Relaxed structures from a DFT study of CoAl (Pm-3m); in tension along [110]

They can include metastable forms, forms that only their symmetry keeps from distorting, and reference structures, such as a clean host or a free molecule. Many lattices were held, and may come from another functional.

The crystal (CoAl), relaxed in r2SCAN with its tensile strain held at 1% and its other strains free:
{"group": "Cmmm", "cell": {"a": 3.985, "b": 4.028, "c": 2.811}, "sites": [["Al", "2c", 0, 0.5, 0.5], ["Co", "2a", 0, 0, 0]]}

The crystal (CoAl), relaxed in r2SCAN with its tensile strain held at 2.5% and its other strains free:
{"group": "Cmmm", "cell": {"a": 3.98, "b": 4.087, "c": 2.8}, "sites": [["Al", "2c", 0, 0.5, 0.5], ["Co", "2a", 0, 0, 0]]}

The crystal (CoAl), relaxed in r2SCAN with its tensile strain held at 5% and its other strains free:
{"group": "Cmmm", "cell": {"a": 3.972, "b": 4.187, "c": 2.784}, "sites": [["Al", "2c", 0, 0.5, 0.5], ["Co", "2a", 0, 0, 0]]}

The crystal (CoAl), relaxed in r2SCAN with its tensile strain held at 7.5% and its other strains free:
{"group": "Cmmm", "cell": {"a": 3.965, "b": 4.287, "c": 2.772}, "sites": [["Al", "2c", 0, 0.5, 0.5], ["Co", "2a", 0, 0, 0]]}

The crystal (CoAl), relaxed in r2SCAN with its tensile strain held at 10% and its other strains free:
{"group": "Cmmm", "cell": {"a": 3.958, "b": 4.387, "c": 2.76}, "sites": [["Al", "2c", 0, 0.5, 0.5], ["Co", "2a", 0, 0, 0]]}

The crystal (CoAl), relaxed in r2SCAN with its tensile strain held at 12.5% and its other strains free:
{"group": "Cmmm", "cell": {"a": 3.952, "b": 4.486, "c": 2.751}, "sites": [["Al", "2c", 0, 0.5, 0.5], ["Co", "2a", 0, 0, 0]]}

The crystal (CoAl), relaxed in r2SCAN with its tensile strain held at 15% and its other strains free:
{"group": "Cmmm", "cell": {"a": 3.945, "b": 4.586, "c": 2.743}, "sites": [["Al", "2c", 0, 0.5, 0.5], ["Co", "2a", 0, 0, 0]]}

The crystal (CoAl), relaxed in r2SCAN with its tensile strain held at 17.5% and its other strains free:
{"group": "Cmmm", "cell": {"a": 3.94, "b": 4.686, "c": 2.738}, "sites": [["Al", "2c", 0, 0.5, 0.5], ["Co", "2a", 0, 0, 0]]}

The crystal (CoAl), relaxed in r2SCAN with its tensile strain held at 20% and its other strains free:
{"group": "Cmmm", "cell": {"a": 3.931, "b": 4.785, "c": 2.732}, "sites": [["Al", "2c", 0, 0.5, 0.5], ["Co", "2a", 0, 0, 0]]}

The crystal (CoAl), relaxed in r2SCAN with its tensile strain held at 22.5% and its other strains free:
{"group": "Cmmm", "cell": {"a": 3.927, "b": 4.885, "c": 2.729}, "sites": [["Al", "2c", 0, 0.5, 0.5], ["Co", "2a", 0, 0, 0]]}

The crystal (CoAl), relaxed in r2SCAN with its tensile strain held at 27.5% and its other strains free:
{"group": "Cmmm", "cell": {"a": 3.911, "b": 5.084, "c": 2.722}, "sites": [["Al", "2c", 0, 0.5, 0.5], ["Co", "2a", 0, 0, 0]]}

The crystal (CoAl), relaxed in r2SCAN with its tensile strain held at 30% and its other strains free:
{"group": "Cmmm", "cell": {"a": 3.902, "b": 5.184, "c": 2.72}, "sites": [["Al", "2c", 0, 0.5, 0.5], ["Co", "2a", 0, 0, 0]]}

The crystal (CoAl), relaxed in r2SCAN with its tensile strain held at 25% and its other strains free:
{"group": "Cmmm", "cell": {"a": 3.919, "b": 4.985, "c": 2.725}, "sites": [["Al", "2c", 0, 0.5, 0.5], ["Co", "2a", 0, 0, 0]]}

The crystal (CoAl), relaxed in PBEsol with its tensile strain held at 1% and its other strains free:
{"group": "Cmmm", "cell": {"a": 3.992, "b": 4.034, "c": 2.813}, "sites": [["Al", "2c", 0, 0.5, 0.5], ["Co", "2a", 0, 0, 0]]}

The crystal (CoAl), relaxed in PBEsol with its tensile strain held at 2.5% and its other strains free:
{"group": "Cmmm", "cell": {"a": 3.988, "b": 4.094, "c": 2.8}, "sites": [["Al", "2c", 0, 0.5, 0.5], ["Co", "2a", 0, 0, 0]]}

The crystal (CoAl), relaxed in PBEsol with its tensile strain held at 5% and its other strains free:
{"group": "Cmmm", "cell": {"a": 3.982, "b": 4.194, "c": 2.782}, "sites": [["Al", "2c", 0, 0.5, 0.5], ["Co", "2a", 0, 0, 0]]}

The crystal (CoAl), relaxed in PBEsol with its tensile strain held at 7.5% and its other strains free:
{"group": "Cmmm", "cell": {"a": 3.974, "b": 4.293, "c": 2.769}, "sites": [["Al", "2c", 0, 0.5, 0.5], ["Co", "2a", 0, 0, 0]]}

The crystal (CoAl), relaxed in PBEsol with its tensile strain held at 10% and its other strains free:
{"group": "Cmmm", "cell": {"a": 3.969, "b": 4.393, "c": 2.755}, "sites": [["Al", "2c", 0, 0.5, 0.5], ["Co", "2a", 0, 0, 0]]}

The crystal (CoAl), relaxed in PBEsol with its tensile strain held at 12.5% and its other strains free:
{"group": "Cmmm", "cell": {"a": 3.962, "b": 4.493, "c": 2.745}, "sites": [["Al", "2c", 0, 0.5, 0.5], ["Co", "2a", 0, 0, 0]]}

The crystal (CoAl), relaxed in PBEsol with its tensile strain held at 15% and its other strains free:
{"group": "Cmmm", "cell": {"a": 3.956, "b": 4.593, "c": 2.737}, "sites": [["Al", "2c", 0, 0.5, 0.5], ["Co", "2a", 0, 0, 0]]}

The crystal (CoAl), relaxed in PBEsol with its tensile strain held at 17.5% and its other strains free:
{"group": "Cmmm", "cell": {"a": 3.949, "b": 4.693, "c": 2.73}, "sites": [["Al", "2c", 0, 0.5, 0.5], ["Co", "2a", 0, 0, 0]]}

The crystal (CoAl), relaxed in PBEsol with its tensile strain held at 20% and its other strains free:
{"group": "Cmmm", "cell": {"a": 3.943, "b": 4.793, "c": 2.725}, "sites": [["Al", "2c", 0, 0.5, 0.5], ["Co", "2a", 0, 0, 0]]}

The crystal (CoAl), relaxed in PBEsol with its tensile strain held at 22.5% and its other strains free:
{"group": "Cmmm", "cell": {"a": 3.935, "b": 4.892, "c": 2.721}, "sites": [["Al", "2c", 0, 0.5, 0.5], ["Co", "2a", 0, 0, 0]]}

The crystal (CoAl), relaxed in PBEsol with its tensile strain held at 27.5% and its other strains free:
{"group": "Cmmm", "cell": {"a": 3.924, "b": 5.092, "c": 2.714}, "sites": [["Al", "2c", 0, 0.5, 0.5], ["Co", "2a", 0, 0, 0]]}

The crystal (CoAl), relaxed in PBEsol with its tensile strain held at 30% and its other strains free:
{"group": "Cmmm", "cell": {"a": 3.92, "b": 5.192, "c": 2.709}, "sites": [["Al", "2c", 0, 0.5, 0.5], ["Co", "2a", 0, 0, 0]]}

The crystal (CoAl), relaxed in PBEsol with its tensile strain held at 32.5% and its other strains free:
{"group": "Cmmm", "cell": {"a": 3.918, "b": 5.292, "c": 2.704}, "sites": [["Al", "2c", 0, 0.5, 0.5], ["Co", "2a", 0, 0, 0]]}

The crystal (CoAl), relaxed in PBEsol with its tensile strain held at 25% and its other strains free:
{"group": "Cmmm", "cell": {"a": 3.929, "b": 4.992, "c": 2.717}, "sites": [["Al", "2c", 0, 0.5, 0.5], ["Co", "2a", 0, 0, 0]]}

The crystal (CoAl), relaxed in RPBE with its tensile strain held at 1% and its other strains free:
{"group": "Cmmm", "cell": {"a": 4.062, "b": 4.104, "c": 2.862}, "sites": [["Al", "2c", 0, 0.5, 0.5], ["Co", "2a", 0, 0, 0]]}

The crystal (CoAl), relaxed in RPBE with its tensile strain held at 2.5% and its other strains free:
{"group": "Cmmm", "cell": {"a": 4.059, "b": 4.165, "c": 2.848}, "sites": [["Al", "2c", 0, 0.5, 0.5], ["Co", "2a", 0, 0, 0]]}

The crystal (CoAl), relaxed in RPBE with its tensile strain held at 5% and its other strains free:
{"group": "Cmmm", "cell": {"a": 4.052, "b": 4.266, "c": 2.83}, "sites": [["Al", "2c", 0, 0.5, 0.5], ["Co", "2a", 0, 0, 0]]}

The crystal (CoAl), relaxed in RPBE with its tensile strain held at 7.5% and its other strains free:
{"group": "Cmmm", "cell": {"a": 4.046, "b": 4.368, "c": 2.815}, "sites": [["Al", "2c", 0, 0.5, 0.5], ["Co", "2a", 0, 0, 0]]}

The crystal (CoAl), relaxed in RPBE with its tensile strain held at 10% and its other strains free:
{"group": "Cmmm", "cell": {"a": 4.04, "b": 4.47, "c": 2.803}, "sites": [["Al", "2c", 0, 0.5, 0.5], ["Co", "2a", 0, 0, 0]]}

The crystal (CoAl), relaxed in RPBE with its tensile strain held at 12.5% and its other strains free:
{"group": "Cmmm", "cell": {"a": 4.033, "b": 4.571, "c": 2.793}, "sites": [["Al", "2c", 0, 0.5, 0.5], ["Co", "2a", 0, 0, 0]]}

The crystal (CoAl), relaxed in RPBE with its tensile strain held at 15% and its other strains free:
{"group": "Cmmm", "cell": {"a": 4.027, "b": 4.673, "c": 2.784}, "sites": [["Al", "2c", 0, 0.5, 0.5], ["Co", "2a", 0, 0, 0]]}

The crystal (CoAl), relaxed in RPBE with its tensile strain held at 17.5% and its other strains free:
{"group": "Cmmm", "cell": {"a": 4.02, "b": 4.774, "c": 2.778}, "sites": [["Al", "2c", 0, 0.5, 0.5], ["Co", "2a", 0, 0, 0]]}

The crystal (CoAl), relaxed in RPBE with its tensile strain held at 20% and its other strains free:
{"group": "Cmmm", "cell": {"a": 4.013, "b": 4.876, "c": 2.773}, "sites": [["Al", "2c", 0, 0.5, 0.5], ["Co", "2a", 0, 0, 0]]}

The crystal (CoAl), relaxed in RPBE with its tensile strain held at 22.5% and its other strains free:
{"group": "Cmmm", "cell": {"a": 4.006, "b": 4.977, "c": 2.769}, "sites": [["Al", "2c", 0, 0.5, 0.5], ["Co", "2a", 0, 0, 0]]}

The crystal (CoAl), relaxed in RPBE with its tensile strain held at 27.5% and its other strains free:
{"group": "Cmmm", "cell": {"a": 3.991, "b": 5.181, "c": 2.764}, "sites": [["Al", "2c", 0, 0.5, 0.5], ["Co", "2a", 0, 0, 0]]}

The crystal (CoAl), relaxed in RPBE with its tensile strain held at 30% and its other strains free:
{"group": "Cmmm", "cell": {"a": 3.985, "b": 5.282, "c": 2.76}, "sites": [["Al", "2c", 0, 0.5, 0.5], ["Co", "2a", 0, 0, 0]]}

The crystal (CoAl), relaxed in RPBE with its tensile strain held at 25% and its other strains free:
{"group": "Cmmm", "cell": {"a": 3.999, "b": 5.079, "c": 2.766}, "sites": [["Al", "2c", 0, 0.5, 0.5], ["Co", "2a", 0, 0, 0]]}
